{"compound": "clean β-Si3N4(0001) surface", "system": "C atom (bonded to 3 H and C) of intact adsorbed Pt(MeCp)Me3, at a coverage of 0.67/nm²", "method": "r2SCAN ΔSCF on r2SCAN+rVV10 geometries", "remark": "not checked against measurements; the surface is metastable, as it has a lower form; partly dissociated, with a bond stretched by over 18%; at best metastable, as a reacted form is lower", "core-level C 1s binding-energy shift (relative to C bonded to 3 H and C in gaseous Pt(MeCp)Me3) [eV]": 0.35, "initial-state part of the C 1s shift (relative to C bonded to 3 H and C in gaseous Pt(MeCp)Me3) [eV]": 1.18, "final-state (screening) part of the C 1s shift (relative to C bonded to 3 H and C in gaseous Pt(MeCp)Me3) [eV]": -0.83}
{"compound": "amorphous In-Ga-O with In:Ga = 3:1", "system": "O atom (bonded to 4 In; to 3 In without the defect; 3.54 Å from the defect) at an O vacancy with one H 3.6 Å away (charge -1; as H on metal; the missing O was bonded to 3 In and 1 Ga; the metals nearest to the vacant site are Ga at 1.3 Å, In at 1.7 Å, In at 2.6 Å, In at 2.6 Å and In at 3.7 Å)", "method": "DFT (r2SCAN)", "remark": "not checked against measurements; a learned potential made the glass; metals trap two of the electrons, and in HSE06 such forms are almost never as stable as charge +1; without the cell's charged background, about 0.2 eV higher per unit of positive charge; with the core hole its sign may differ", "ΔEB(O 1s, initial state) with respect to the pristine-film O average [eV]": 0.15, "initial-state ΔBE(O 1s) vs. the same atom without the defect [eV]": 0.18}
{"compound": "elemental silicon-I", "system": "pair made of interstitial O and interstitial F (O_i–F_i), μ_tot(q = +1) = 0 μB, μ_tot(q = 0) = 1 μB", "method": "HISS", "remark": "one charge is never the lowest (negative U); this method missed its lab check", "(0/1+) defect level above the top of the valence band [eV]": 1.33, "(0/1+) defect level below the bottom of the conduction band [eV]": 0.09}
{"compound": "amorphous In-Ga-O with In:Ga = 1:5", "system": "Ga atom (bonded to 5 O at 1.88 to 2.06 Å), quenched structure 4, no defects", "method": "DFT (r2SCAN)", "remark": "such values missed their lab check; a learned potential made the glass; the sign means little, as η is near 1", "nuclear quadrupole coupling constant C_Q of ⁷¹Ga [MHz]": -9.0, "EFG tensor asymmetry": 0.99}
{"compound": "C-decorated Σ5(001) twist GB in fcc-Ir", "system": "interstitial solute, areal density 2.71 nm⁻²", "method": "DFT (r2SCAN)", "nearest-neighbor C-Ir distance (shortest) [Å]": 1.93, "Bader-analysis charge state of the carbon solute (negative = electrons gained) [e]": -0.51, "dilation normal to the GB plane relative to the clean GB [Å]": 0.13}
{"compound": "monoclinic zirconium(IV) oxide", "space_group": "P2_1/c, monoclinic", "system": "pair made of a substitutional Si impurity at the Zr site and a substitutional C impurity at the O site (Si_Zr–C_O), charge +1, spin 1/2, on the O site with 4 Zr at a mean 2.21 Å, about C1 symmetry, nucleus: Zr with 7 O at 2.02 to 2.31 Å, 3.21 Å from the atom with the most spin", "method": "DD-PBE0 on HSE06 geometries", "remark": "this charge is never the stable one", "e²qQ/h (⁹¹Zr) [MHz]": -37.6, "spin density integrated over the atom's Voronoi cell [electrons]": 0.009}
{"compound": "hydroxylated cubic bixbyite In2O3(111) (3.4 bridging OH/nm²)", "system": "surface In atom (bonded to 5 O, and to O of the adsorbate; 1.3 Å below the adsorbate-free surface's top heavy atom; one of 3 alike) beside the adsorbed product of the step OH* + H2O2 → OOH* + H2O, at a coverage of 0.56/nm²", "method": "r2SCAN on r2SCAN+rVV10 geometries", "remark": "the product may have lower forms", "ground-state QTAIM charge of In [e]": 1.94, "final-state Bader charge of In, including the core-hole charge [e]": 2.37, "range (max − min) of In 3d5/2 shifts over like atoms in the initial-state approximation [eV]": 0.12}
{"compound": "near-interface N dangling bond with two N-Si back bonds in a nitrided-SiO2/Si(001) stack", "system": "1.9 Å into the amorphous SiO2 from interface 2, total charge +1, reaction: N-H → bare N + H on a nearby anion", "method": "HISS + transition-state theory with a kT/h prefactor", "remark": "one path at one site in one model; a carrier stays in the bands, so the reacting atoms have another charge; not checked against measurements", "log10 of the forward rate constant (s⁻¹) from the ZPE-corrected barrier at 125 °C": -28.2, "log10 of the forward rate constant (s⁻¹) from the ZPE-corrected barrier at 400 °C": -11.2, "zero-point-corrected log10 of the reverse reaction rate in s⁻¹ at 125 °C": 5.9, "zero-point-corrected log10 of the reverse reaction rate in s⁻¹ at 400 °C": 9.0}
{"compound": "rhombohedral dibismuth triselenide", "space_group": "R-3m, rhombohedral", "system": "substitutional Pt impurity at the Bi site (Pt_Bi), dopant-favourable growth limit, (Δμ_Pt, Δμ_Bi) = (-0.33, -0.34) eV with respect to the elements", "method": "r2SCAN+rVV10 with HSE06 band edges", "remark": "not checked against measurements", "E_form at the VBM (q = +3) [eV]": 1.14, "E_form at the VBM (q = +1) [eV]": 0.73, "E_form at the VBM (q = 0) [eV]": 1.52, "E_form at the VBM (q = -1) [eV]": 2.19, "E_form (EF at midgap) [eV]": 1.14}
{"compound": "rutile SnO2", "space_group": "P42/mnm", "system": "C on O's site, net spin 0 μB at charge +6 and 1 μB at charge +5", "method": "DFT (r2SCAN)", "remark": "it has rearranged away from the named sites; the same atoms are lower as another defect; one charge is never the lowest (negative U); an unsure charge correction; such values missed their lab check", "ΔE_rel at q = +6, initial geometry q = +5 [eV]": 0.78, "S (q = +6, from the q = +5 geometry)": 27, "effective phonon energy ħΩ in charge state +6, along the +6/+5 configuration coordinate [meV]": 21, "effective phonon energy ħΩ in charge state +5, along the +6/+5 configuration coordinate [meV]": 17}
{"compound": "SrTiO3", "space_group": "Pm-3m", "system": "cleavage on the (110) plane, cubic perovskite structure, a cut that shares one atomic plane's atoms between the two sides, with O outermost on both sides", "method": "DFT (r2SCAN)", "remark": "in r2SCAN the structure is unstable, or nearly so, even before it's strained; this cut was chosen for its relaxed work, and a flat one may break fewer bonds; on a k-mesh that may miss the band edges", "computed band-gap energy at an unrelaxed cleavage opening of 1.05 Å [eV]": 1.59, "computed band-gap energy at an unrelaxed cleavage opening of 1.4 Å [eV]": 1.47, "computed band-gap energy at an unrelaxed cleavage opening of 1.9 Å [eV]": 1.34, "computed band-gap energy at an unrelaxed cleavage opening of 2.6 Å [eV]": 1.27, "computed band-gap energy at an unrelaxed cleavage opening of 3.6 Å [eV]": 1.25}
{"compound": "alpha-quartz silicon(IV) oxide", "system": "pair made of a substitutional Sn impurity at the Si site and a substitutional F impurity at the O site (Sn_Si–F_O), ground-state configuration in each charge state", "method": "DD-r2SCAN", "remark": "not checked against measurements", "minimum principal component of the elastic dipole tensor, charge state +1, Fermi level at the valence band maximum (positive for expansion) [eV]": -4.8, "intermediate principal value of the elastic dipole tensor (positive = expansive) for charge state +1, Fermi level at the VBM [eV]": 0.7, "most positive principal value of the elastic dipole tensor for charge state +1, Fermi level pinned at the VBM (positive for an expansive defect) [eV]": 8.4}
{"compound": "rhenium (Re)", "space_group": "P6_3/mmc, hexagonal", "system": "free-standing [10-10] nanowire (d = 0.77 nm), 15-atom repeat unit", "method": "DFT (r2SCAN)", "mean change in bond length after relaxation, relative to the as-cut structure [%]": -3.1, "maximum wire width measured from nucleus to nucleus [Å]": 6.6}
{"compound": "a Ga dangling bond (backed by two As and one O) near the interface of Al2O3 on cation-terminated In0.5Ga0.5As(001)", "system": "0.5 Å into the In0.5Ga0.5As from interface 1, the upper cation-terminated (001) face of In0.5Ga0.5As against Al2O3, total charge 0, reaction: among the atoms of Ga• + HCl, a step that breaks As-In, In-O, O-Al and Cl-H and forms In-O, In-Cl, Ga-H and Al-O", "method": "DFT (r2SCAN)", "remark": "one path at one site in one model; a more direct path may be much lower; an end point may not be fully relaxed; the reactants have a lower arrangement; only H's modes are counted; not checked against measurements", "ZPE correction to Ea,fwd with ordinary hydrogen (protium) [eV]": -0.075, "zero-point energy of the transition state minus that of the reactant state, with deuterium [eV]": -0.053, "ΔZPE of the reverse barrier with hydrogen [eV]": -0.106, "ΔE_ZPE,rev (D) [eV]": -0.075, "ZPE(final state) − ZPE(initial state), H isotope [eV]": 0.031, "ΔE_ZPE (reaction, D) [eV]": 0.022}
{"compound": "trinickel silicide (Ni3Si)", "space_group": "Pm-3m, cubic", "system": "substitutional Os impurity at the Ni site (Os_Ni)", "method": "DFT (r2SCAN)", "remark": "not checked against measurements", "solution energy of Os relative to bulk Os and bulk Ni [eV]": 1.26}
{"compound": "first transition state in the aqueous cleavage of the Ge-O bond of Ge(GeH3)3-OH (a cluster model of germanium) by acid hydrolysis with H3O⁺", "system": "3 further explicit waters, etchant at 1 mol/L, associative path; at this point: Ge-O forms and H transfer", "method": "ωB97M-V/SMD//B3LYP-D4", "Wiberg bond index (WBI) for the Ge-O bond to the departing group": 0.56, "IAO charge on the central Ge atom [e]": 0.39, "leaving O atom charge (IAO) [e]": -0.73, "Wiberg bond order of the Ge–O bond being formed": 0.09}
{"compound": "bare, unpassivated (-111) surface of the monoclinic polymorph of HfO2", "system": "surface Hf atom (bonded to 6 O, and to Cl of the adsorbate; 1.3 Å below the adsorbate-free surface's top heavy atom; one of 4 alike) beside the adsorbed product of the step ZrCl4 → ZrCl3* + Cl*, at a coverage of 0.76/nm²", "method": "HSE06 ΔSCF on r2SCAN+rVV10 geometries", "remark": "its lab check passed, but had no case like this; the product may have lower forms; less sure for a transition metal in a compound", "Hf 4f7/2 binding energy shift relative to the substrate peak [eV]": 0.19}
{"compound": "GaAs(110) surface without adsorbates", "system": "reaction Zn(CH3)2(g) → ZnCH3* + CH3* (dissociative adsorption; ZnCH3 goes to the As atom and CH3 to the Ga atom) at two top atoms that face each other across a trough (bare Ga and bare As), 1.35 nm² surface cell", "method": "r2SCAN+rVV10", "d(Zn-As) of the new bond, product [Å]": 2.37, "d(C-Ga) of the new bond, product [Å]": 2.00}
{"compound": "cubic Y2O3", "system": "Mn on Y's site, on the Y site with 6 O neighbours at a mean 2.28 Å, net spin 4 μB at charge +2 and 3 μB at charge +1", "method": "DD-r2SCAN", "remark": "the same atoms are lower as another defect; the host itself traps this carrier about as well", "(1+/2+) defect level above the top of the valence band [eV]": 0.85, "(1+/2+) defect level below the bottom of the conduction band [eV]": 5.96}
{"compound": "amorphous indium gallium zinc oxide with an atomic ratio of In:Ga:Zn = 3:1:1", "system": "In atom (bonded to 6 O; 3.64 Å from the defect) at an O vacancy (charge +2; the missing O was bonded to 3 In and 1 Zn; nearest metals In at 2.5 Å, In at 2.6 Å, Zn at 2.7 Å, In at 2.9 Å and In at 3.4 Å)", "method": "DFT (r2SCAN)", "remark": "such values missed their lab check, which had only other elements; a learned potential made the glass", "¹¹⁵In NMR quadrupolar coupling parameter C_Q [MHz]": -266, "EFG tensor asymmetry": 0.10}
{"compound": "the gas-phase dissociative electron attachment e⁻ + GeMe2(CF3) → GeMe2 + CF3⁻", "method": "CCSD(T)//ωB97X-D3(BJ)", "remark": "not checked against measurements; a structure keeps a stray imaginary mode", "thermochemical reaction threshold ΔE(0 K) [eV]": 0.38}
{"compound": "interstitial hydrogen near the interface between amorphous SiO2 and monolayer MoS2", "system": "d = 5.1 Å from interface 2 into a-SiO2, bonding: 1 O (q = +1), 1 Si (q = -1)", "method": "r2SCAN+rVV10", "remark": "one site in one model; its depth differs with its charge; the same calculation in HSE06 missed its lab check", "U_eff (q = 0) [eV]": -1.01}
{"compound": "amorphous indium gallium zinc oxide with an atomic ratio of In:Ga:Zn = 2:1:2", "system": "O atom (bonded to 1 In and 2 Zn; 2.87 Å from the defect) at interstitial H (charge +1; as a hydroxyl; nearest metals Zn at 2.3 Å, Ga at 2.5 Å, Zn at 2.5 Å, In at 2.7 Å and Ga at 2.9 Å)", "method": "DFT (r2SCAN)", "remark": "such values missed their lab check; a learned potential made the glass", "C_Q(¹⁷O) [MHz]": 5.80, "EFG tensor asymmetry": 0.35}
{"compound": "rhodium monosilicide (RhSi)", "space_group": "Pnma, orthorhombic", "system": "vacancy-mediated Sb diffusion, Si sublattice, paired with V_Si, lattice parameters b < a < c, rich limits at the elemental references or the onset of spontaneous vacancy formation, other compounds not considered", "method": "optB86b-vdW on r2SCAN geometries", "remark": "the same calculation in r2SCAN missed its lab check; diffusion in real samples may be far faster", "activation energy for diffusion including vacancy formation in the rhodium-rich limit [eV]": 2.60, "activation energy for diffusion including vacancy formation in the silicon-rich limit [eV]": 4.17}
{"compound": "the reaction RhO(MeCp)* → Rh(MeCp)* + O* on Rh(100)", "method": "optB88-vdW//rev-vdW-DF2", "remark": "the same calculation in rev-vdW-DF2 missed its lab check; a bond is so stretched that an adsorbate may be little more than its pieces", "intrinsic activation energy of the surface step, from the adsorbed reactant [eV]": 0.33}
{"compound": "second transition state in the aqueous cleavage of the Si-O bond of Si(OH)3-OC(O)CH3 (a cluster model of deposited SiO2) by HF with H3O⁺", "system": "3 further explicit waters, etchant at 1 mol/L, its parts already together, associative path; at this point: Si-O breaks", "method": "B3LYP-D4/C-PCM", "Si-O bond distance (bond to the leaving group) [Å]": 2.191, "imag. freq. (abs. value) [cm^-1]": 116}
{"compound": "wurtzite AlN", "space_group": "P63mc", "system": "Hf on Al's site next to Zr on Al's site, charge 0, spin 1, about Cs symmetry, nucleus: Al with 4 N at 1.86 to 1.90 Å, 3.2 Å from the atom with the most spin, mean of 2 alike", "method": "r2SCAN on HSE06 geometries", "remark": "the ground state is unsure; the sign means little, as η is near 1", "²⁷Al quadrupolar coupling constant [MHz]": 2.34}
{"compound": "hafnon (hafnium(IV) silicate)", "system": "substitutional Sr impurity at the Hf site (Sr_Hf)", "method": "DFT (r2SCAN)", "number of unpaired electrons per defect of charge 0": 0.0, "number of unpaired electrons per defect of charge -1": 1, "number of unpaired electrons per defect of charge -2": 0.0}
{"compound": "amorphous Ga-Zn-O with Ga:Zn = 1:2", "system": "Ga atom (bonded to 4 O; 3.84 Å from the defect) at an O vacancy (charge 0; the missing O was bonded to 1 Ga and 3 Zn; nearest metals Zn at 1.5 Å, Ga at 1.7 Å, Zn at 2.2 Å, Zn at 2.2 Å and Zn at 3.3 Å)", "method": "DFT (r2SCAN)", "remark": "not checked against measurements; a learned potential made the glass; with the core hole its sign may differ", "ΔEB(Ga 1s, initial state) with respect to the pristine-film Ga average [eV]": -0.13, "initial-state ΔBE(Ga 1s) vs. the same atom without the defect [eV]": 0.00}
{"compound": "Ru(0001)-p(2×2)-O (θ = 1/4, hcp sites)", "system": "Cl atom (bonded to W; one of 2 alike) of intact adsorbed WOCl4, at a coverage of 0.99/nm²", "method": "RPBE ΔSCF on r2SCAN+rVV10 geometries", "remark": "its lab check passed, but had no case like this; at best metastable, as a reacted form is lower", "binding energy of the Cl 2p3/2 photoemission line (zero at the Fermi level, calibrated using one measured line) [eV]": 198.04}
{"compound": "bare (110)-oriented RuAl surface", "system": "ordered monolayer of the carboxylic acid C7H5F9O2 (R-COOH → RCOO* + ½ H2, R = 1H,1H,2H,2H-perfluorohexyl), 2.28 molecules/nm², 2 per cell", "method": "optB88-vdW on rev-vdW-DF2 geometries", "remark": "not checked against measurements; r2SCAN+rVV10's magnetism here may be an artefact; noisy by about 0.05 eV", "bare-substrate work function [eV]": 4.93}
{"compound": "hydroxylated wurtzite ZnO(0001), with 5.6 bridging OH per nm²", "system": "ordered monolayer of the aminosilane C16H37NSi (O-H* + R-SiMe2(NMe2) → O-SiMe2R* + HNMe2, R = dodecyl)", "method": "optB88-vdW on rev-vdW-DF2 geometries", "remark": "this kind of calculation missed its lab check; the polar slab has an unscreened field", "packing density with the lower energy per molecule (2.22 vs. 2.77) [molecules/nm²]": 2.77}